Simulation summary

An isolated sheet of MgPb$_{3}$I$_{8}$ in P2/m, monoclinic (2-layer stack) was studied in PBEsol+D3, where its directional harmonic mean hole mass ⟨1/m$_{h}$*⟩⁻¹ equals 1.626 m_e.

Within r²SCAN, LaSiGeNbO8 in I-4m2 is found to have a directional harmonic mean hole mass ⟨1/m$_{h}$*⟩⁻¹ of 1.247 m_e, a G$_{Hill}$ of 72.73 GPa, a Young's modulus E in the Hill approximation of 193.5 GPa, a C11 of 345.4 GPa, a C12 of 58.49 GPa and a C13 of 133.1 GPa.

Al$_{4}$P$_{2}$AsSb in R3m, rhombohedral was studied in revPBE, where its directional harmonic mean hole mass ⟨1/m$_{h}$*⟩⁻¹ equals 0.275 m_e.

BaSrCa$_{4}$F$_{12}$ in C2/m, monoclinic was studied in LDA (remark: doubtful), where its directional harmonic mean hole mass ⟨1/m$_{h}$*⟩⁻¹ equals 2.422 m_e.